crystal & symmetry & system & method & remark & result \\
\hline
Cu$_{8}$Mg$_{3}$Sr & P3m1 & Mg-site Cd (Cd$_{Mg}$) (next to 12 Cu and 4 Mg), 1 in 9 & MACE-MPA-0 (machine-learned potential) & - & substitution energy 0.34 eV \\
BaCa2Mg & P4/mmm & (110) surface, 8.3 Å film & r²SCAN+SOC & - & density of states within about 0.2 eV of the Fermi level 1.244 states/eV per atom \\
Ni2Ag2Cu2Al9 & P3m1 & neutral Al vacancy (site 6 of 9), 45-atom cell & hybrid DFT (HSE06) & - & density of states within about 0.4 eV of the Fermi level 0.170 states/eV per atom \\
Fe$_{5}$Hf & F$\bar{4}$3m & Hf-site Ti (Ti$_{Hf}$), 1 in 4 & DFT (r2SCAN) & doubtful & density of states within about 0.4 eV of the Fermi level 0.442 states/eV per atom; spin polarisation near the Fermi level -23.67 %; net spin moment of the cell 45.86 μB; largest spin moment on one atom 3.006 μB \\
AlAu$_{2}$Ti & Fm$\bar{3}$m & Au-site Pt (Pt$_{Au}$), 1 in 16 & r²SCAN+rVV10+SOC & - & substitution energy -1.03 eV \\
N$_{2}$TeZr$_{2}$ & P6$_{3}$/mmc & (11$\bar{2}$0) surface plane, 7.3 Å film & r²SCAN+SOC & doubtful: it includes the strain energy of another functional's geometry & surface energy 1.04 J/m² \\
AgB$_{2}$CuF$_{10}$ & P4 & - & DFT (r2SCAN) & doubtful & magnetic moment 0.07 μB per atom \\
In$_{2}$MnZr$_{6}$ & P$\bar{6}$2m & neutral Zr self-interstitial (Zr$_{i}$), 27-atom cell & DFT (LDA) & - & density of states within about 0.4 eV of the Fermi level 1.040 states/eV per atom \\
AgPdZr & P6$_{3}$/mmc & - & PET-OMAD-S (machine-learned potential) & - & bulk modulus 139 GPa \\
Mn$_{5}$Rh & P$\bar{6}$2m & (10$\bar{1}$0) surface plane, 15.1 Å film & DFT (LDA) & doubtful: the cells may be in different spin or electronic states, so their differences needn't come from the stated change & work function 4.57 eV \\
GaAl2BP4 & P3m1 & (11-20) surface, 9.2 Å film & HSE03 & - & ionization energy 5.47 eV \\
Ta3MoSi2C6 & P3m1 & neutral Si-on-Mo antisite, 48-atom cell, from the pure elements & DFT (r2SCAN) & - & formation energy -0.37 eV \\
CoIr$_{3}$ & I4/mmm & - & DFT (r2SCAN) & - & lattice constant a 3.804 Å; lattice constant c 7.493 Å; density 19.46 g/cm³; mean distance to the nearest neighbour 2.670 Å; shortest distance between two atoms 2.670 Å \\
In$_{3}$PSi$_{3}$Te$_{8}$ & C2/m & far pair & r²SCAN+D3(BJ) & - & shortest distance between the two P atoms 6.033 Å \\
Sr2AgGa & Amm2 & (010) surface, 4.5 Å film & BLYP & doubtful: it includes the strain energy of another functional's geometry & surface energy 0.55 J/m² \\
In4Se3S2 & C2/m & - & MACE-MPA-0 (machine-learned potential) & - & bulk modulus 38 GPa \\
Cu2In5GaP4S4 & I-42m & - & DFT (PBEsol) & - & formation energy -0.37 eV per atom \\
TaAs2 & I4/mmm & (100) surface, 10.2 Å film & hybrid DFT (HSE06) & - & work function 4.45 eV \\
AuHfPd$_{2}$ & P4/mmm & - & DFT (r2SCAN) & - & volume 17.0 Å³ per atom \\
LiO$_{6}$ScTi$_{2}$ & Pmc2$_{1}$ & - & vdW-DF & doubtful: it includes the strain energy of another functional's geometry & formation energy -3.37 eV per atom \\
CaNi$_{2}$P$_{4}$ & Fddd & (010) surface plane, 11.5 Å film & r²SCAN+rVV10 & - & work function 4.01 eV \\
LaIr2Al2 & - & (100) film, about 8 Å thick (on the ordered crystal's own axes), with In for the outermost Al & DFT (r2SCAN) & - & density of states within about 0.2 eV of the Fermi level 0.434 states/eV per atom \\
MnFe8Pt2Pd & Pm & neutral Fe-on-Pt antisite (next to 11 Fe and 1 Mn), 24-atom cell, from the pure elements & DFT (r2SCAN) & not the ground state; doubtful: it includes the strain energy of another functional's geometry & formation energy 0.62 eV \\
L12 Pd$_{3}$Sn & - & (311) surface plane, 7.2 Å film & EV93 & - & computed band gap 0.00 eV \\
Rh2CoAl3 & P4/mmm & - & hybrid DFT (HSE06) & doubtful: it includes the strain energy of another functional's geometry & formation energy -1.09 eV per atom \\
As$_{3}$BiSb$_{2}$Sc$_{6}$ & C2/m & - & DFT (PBEsol) & - & formation energy -1.14 eV per atom \\
Ge$_{8}$MoRu$_{6}$W & R3 & - & SCAN & doubtful: it includes the strain energy of another functional's geometry & energy of mixing from WRu3Ge4 and MoRu3Ge4 in the R3 structure -3.471 meV/atom \\
CaGa$_{4}$O$_{7}$ & C2/c & Ga-site Pd (Pd$_{Ga}$) (site 1 of 2), 12.5% Pd & PBEsol+SOC & - & net spin moment of the cell 0.995 μB; largest spin moment on one atom 0.512 μB; largest orbital moment on one atom, in size 0.154 μB \\
Fe$_{11}$Si$_{5}$ & Pm$\bar{3}$m & - & OFR2 & - & density of states within about 0.4 eV of the Fermi level 0.733 states/eV per atom; largest spin moment on one atom 2.595 μB \\
calcium dioxide & Immm & - & hybrid DFT (HSE06) & - & computed band gap 4.25 eV \\
VGaO3 & P63/mmc & - & DFT (PBEsol) & - & formation energy -2.00 eV per atom \\
Ni3Sn-type InNi$_{3}$ & - & In-site Na (Na$_{In}$), 1 in 6 & DFT (r2SCAN) & doubtful & net spin moment of the cell 5.884 μB \\